* Mo(110) (clean surface), reaction Hf(NMe2)4 → C8H23HfN4* + H* (by C-H scission; Hf(NMe2)4 = tetrakis(dimethylamido)hafnium) at a full inhibitor layer of butanal (bound by butanal → C4H7O* + ½ H2; 5.9 per nm²), less one molecule per cell,, supercell area 1.54 nm², p_gas = 10 Pa: transition-state theory on r²SCAN+rVV10 (remark: not checked against measurements; a product has no bond to the surface, and might desorb; assumes that the H is carried off; with estimated vibrations) log10 of the net rate per site in s⁻¹ at 150 °C, for this reaction in the absence of competing ones -21.5, log10 of the net rate per site in s⁻¹ at 250 °C, for this reaction in the absence of competing ones -18.5, log10 of the net rate per site in s⁻¹ at 350 °C, for this reaction in the absence of competing ones -16.5
* beta-Si3N4 (0001) (clean surface), O atom (in O2; bonded to O, and to Si of the surface) of reacted O3 (split into O (on Si) and O2 (on N and Si)), coverage = 0.67/nm2: r²SCAN ΔSCF on r²SCAN+rVV10 geometries (remark: not checked against measurements; the surface is metastable, as it has a lower form; other products may be lower; less sure, as electrons probably drifted into a level that the hole pulls down) core-level O 1s binding-energy shift (relative to O bonded to 2 O in gaseous O3) -10.92 eV, final-state (screening) part of the O 1s shift (relative to O bonded to 2 O in gaseous O3) -3.91 eV
* Si(001)-(2×1) with no spectator adsorbates around the reaction site, reaction SiHCl2* → SiHCl* + Cl* (decomposition of an adsorbed fragment; the group's Cl moves to a surface Si atom that is three or more bonds from its site, and its Si atom bonds to a surface Si atom that is two bonds from its site) at the two atoms of one dimer (Si-SiHCl2 and Si-H), cell cross-section 2.36 nm² parallel to the surface: r²SCAN+rVV10 (remark: a state with two lone dangling bonds may have a lower, spin-polarized form) Cl-Si internuclear distance across the new bond in the optimized product structure 2.08 Å, d_Si-Si (new bond, final state) 2.39 Å
* La-doped t-ZrO2 (P42/nmc) with 6.25% cation substitution, 1.56% charge-compensating and 1.56% uncompensated O vacancies per O site, fully relaxed, single Zr30La2O62 SQS: DFT-LDA (remark: not checked against measurements) minimum pseudocubic lattice parameter 5.060 Å, intermediate pseudocubic lattice parameter 5.070 Å, longest edge of the pseudocubic cell 5.134 Å